First-principles data

PBE0-D3(BJ)//ωB97X-D3(BJ) gives the gas-phase dissociative ionization e⁻ + AlCl2(NMe3) → AlCl(NMe3)⁺ + Cl + 2 e⁻ (remark: not checked against measurements) a reaction threshold energy from thermochemistry at 0 K of 10.61 eV.
PBE0-D3(BJ)//ωB97X-D3(BJ) predicts that the gas-phase ion-pair formation e⁻ + i-C4H10 → iPr⁺ + CH3⁻ + e⁻ (parent molecule: isobutane) (remark: not checked against measurements) has a reaction threshold energy from thermochemistry at 0 K of 10.99 eV.
ωB97M-V//ωB97X-D3(BJ) gives the gas-phase dissociative ionization e⁻ + RuEt(CO)2 → Ru(CO)2 + C2H5⁺ + 2 e⁻ (remark: not checked against measurements) a reaction threshold energy from thermochemistry at 0 K of 10.62 eV.
PBE0-D3(BJ)//ωB97X-D3(BJ) gives the gas-phase dissociative electron attachment e⁻ + AlH2(NEtMe) → AlH2 + NEtMe⁻ (remark: not checked against measurements) a reaction threshold energy from thermochemistry at 0 K of 3.31 eV.
CCSD(T)//ωB97X-D3(BJ) gives the gas-phase dissociative electron attachment e⁻ + AlCl2(NMe3) → AlCl(NMe3) + Cl⁻ (remark: not checked against measurements) a reaction threshold energy from thermochemistry at 0 K of 0.25 eV.
CCSD(T)//ωB97X-D3(BJ) predicts that the gas-phase dissociative ionization e⁻ + Si(allyl)Cl3 → Si(allyl)Cl2⁺ + Cl + 2 e⁻ (remark: not checked against measurements) has a reaction threshold energy from thermochemistry at 0 K of 11.80 eV.
PBE0-D3(BJ)//ωB97X-D3(BJ) gives the gas-phase ion-pair formation e⁻ + aniline → C6H6N⁺ (SMILES [NH]c1ccccc1) + H⁻ + e⁻ (remark: not checked against measurements) a reaction threshold energy from thermochemistry at 0 K of 11.28 eV.
r2SCAN-D4//ωB97X-D3(BJ) gives the ionizing collision of an electron with a free BBr₃ molecule producing BBr₂ + Br⁺ + 2e (remark: not checked against measurements) a reaction threshold energy from thermochemistry at 0 K of 15.93 eV.
B2GP-PLYP-D3(BJ)//ωB97X-D3(BJ) predicts that the gas-phase ion-pair formation e⁻ + Ru(allyl)I(CO)2 → Ru(allyl)I(CO)⁻ + CO⁺ + e⁻ (remark: not checked against measurements) has a reaction threshold energy from thermochemistry at 0 K of 13.54 eV.
r2SCAN-D4//ωB97X-D3(BJ) predicts that the reaction SbFCl(g) + e⁻ → SbF⁻(g) + Cl(g) (remark: not checked against measurements) has a reaction threshold energy from thermochemistry at 0 K of 2.16 eV.
CCSD(T)//ωB97X-D3(BJ) predicts that the gas-phase dissociative ionization e⁻ + Ge(OH) → Ge + OH⁺ + 2 e⁻ (remark: not checked against measurements; an atom's spin-orbit lowering may be too small) has a reaction threshold energy from thermochemistry at 0 K of 17.13 eV.
B2GP-PLYP-D3(BJ)//ωB97X-D3(BJ) predicts that the ionizing collision of an electron with a free GeH₂Cl₂ molecule producing GeH₂Cl + Cl⁺ + 2e (remark: not checked against measurements) has a reaction threshold energy from thermochemistry at 0 K of 16.94 eV.
B2GP-PLYP-D3(BJ)//ωB97X-D3(BJ) gives the gas-phase dissociative ionization e⁻ + Ir(acac)(cod) → Ir(cod) + acac⁺ (rearranged) + 2 e⁻ (acac: acetylacetonato, cod: 1,5-cyclooctadiene) (remark: not checked against measurements) a reaction threshold energy from thermochemistry at 0 K of 13.65 eV.
ωB97M-V//ωB97X-D3(BJ) predicts that electron-impact cracking of SiBr₃I gas to SiBr₃⁺ + I + 2e⁻ (remark: not checked against measurements) has a reaction threshold energy from thermochemistry at 0 K of 10.47 eV.
r2SCAN-D4//ωB97X-D3(BJ) predicts that the SnO + F⁻ channel of DEA to gaseous SnOF (remark: not checked against measurements) has a reaction threshold energy from thermochemistry at 0 K of -0.13 eV.
PBE0-D3(BJ)//ωB97X-D3(BJ) predicts that the gas-phase dissociative ionization e⁻ + Ga(OiPr) → Ga⁺ + OiPr + 2 e⁻ (remark: not checked against measurements) has a reaction threshold energy from thermochemistry at 0 K of 10.02 eV.